Crystal & Space group & Method & Mean atomic volume [Å^3/atom] \\
\hline
IrTiGe & P-6m2 & r²SCAN & 15.0 \\